Calculated properties

Formula  Space group  Method  Result
Sn4GeSi3  P3m1  LAK  mean density of states in a window of roughly ±0.2 eV centred on E_F 0.194 states/eV per atom
SrTaAsO6  P312  DD-r2SCANH  calculated band gap 5.55 eV